DFT results

Al3ZnRu2 in P4/mmm, Ag on the Zn site (Ag_Zn), 1 out of 4 by r²SCAN -> energy of substitution 0.3 eV
ramsdellite titania in Pnma, As on the O site (As_O) (site 1 of 2), 1 out of 16 by LDA (remark: doubtful: it includes the strain energy of another functional's geometry) -> energy of substitution 7.2 eV
Al8C3N4 in R-3m, Ta substituting for Al (next to 3 C), 1 in 24 by GGA-PBEsol -> energy of substitution 0.8 eV
SnInSb in R3m, Tl on the In site (Tl_In) (site 1 of 2), 1 out of 8 by HSE -> energy of substitution 0.0 eV
L12 Pd3Ti in Pm-3m, Na on the Ti site (Na_Ti), 1 out of 8 by HSE -> energy of substitution 1.4 eV
silver dicyanamide (AgC2N3) in Pnma, Te on the Ag site (Te_Ag), 1 out of 8 by LDA (remark: doubtful: it includes the strain energy of another functional's geometry) -> energy of substitution 1.9 eV
MoNb2TaC2 in P3m1, Si on the C site (Si_C) (next to 6 Nb), 1 out of 8 by r²SCAN+SOC (remark: doubtful: it includes the strain energy of another functional's geometry) -> energy of substitution 3.7 eV
L12 Fe3Pt in Pm-3m, Ni substituting for Pt, 1 in 8 by MACE-MPA-0 (machine-learned potential) -> energy of substitution 0.6 eV
Nb2GaC MAX phase in P63/mmc, As substituting for Ga, 1 in 8 by PET-MAD-S 1.6 (machine-learned potential) -> energy of substitution -0.1 eV
GeSi3 in P-4m2, As substituting for Ge (site 1 of 2), 1 in 12 by PET-OMat-S (machine-learned potential) -> energy of substitution 0.2 eV
FeV3Hf2 in R-3m, Zr on the Hf site (Zr_Hf), 1 out of 8 by HSE (remark: doubtful: it includes the strain energy of another functional's geometry) -> energy of substitution 0.1 eV
W5Mo7 in P2/m, V substituting for Mo (site 4 of 4), 1 in 14 by optB88-vdW (remark: doubtful: it includes the strain energy of another functional's geometry) -> energy of substitution -0.5 eV
ordered Sc0.5In0.25Al0.25N in Cmmm, Hf on the Sc site (Hf_Sc), 1 out of 8 by GGA-PBEsol -> energy of substitution 0.4 eV
AuPt9Nb2 in P4/mmm, Ta on the Nb site (Ta_Nb), 1 out of 8 by optPBE-vdW (remark: doubtful: it includes the strain energy of another functional's geometry) -> energy of substitution -0.2 eV
LaScGa6 in P4/mmm, Ge substituting for Ga (next to 8 Ga, 2 La and 2 Sc), 1 in 24 by PET-OMat-S (machine-learned potential) -> energy of substitution -0.1 eV
c-boron arsenide, copper incorporated on the boron sublattice, substituted fraction x = 1/27 by GGA-PBEsol (remark: doubtful) -> energy of substitution 2.0 eV
Al2Ti5CN2 in R-3m, Bi on the Ti site (Bi_Ti) (next to 6 N), 1 out of 20 by GGA-PBEsol -> energy of substitution 9.7 eV
Mg5ZnO6 in R32, P substituting for O (site 1 of 3), 1 in 24 by r²SCAN -> energy of substitution 8.8 eV
Zr3Hf3CN5 in Pmm2, O on the N site (O_N) (site 3 of 5), 1 out of 10 by OFR2 (remark: doubtful: it includes the strain energy of another functional's geometry) -> energy of substitution -1.3 eV
zinc-blende CdS in F-43m, Ir substituting for Cd, 1 in 16 by HSE (remark: doubtful) -> energy of substitution 3.2 eV
ordered ZnSn0.5Si0.5N2 in Pmn2_1, Ge on the Si site (Ge_Si), 1 out of 4 by r²SCAN -> energy of substitution 2.5 eV
TaBiBa2O6 in C2/m, Cr on the Bi site (Cr_Bi), 1 out of 4 by r²SCAN+rVV10 -> energy of substitution -2.4 eV
wolframite-type gallium tantalate, Sr on the Ta site (Sr_Ta), 1 out of 4 by GGA-PBEsol -> energy of substitution 6.7 eV
Ta2W4Mo in R-3m, Re substituting for W (next to 3 Mo, 4 Ta and 7 W), 1 in 16 by LDA (remark: doubtful: it includes the strain energy of another functional's geometry) -> energy of substitution -0.3 eV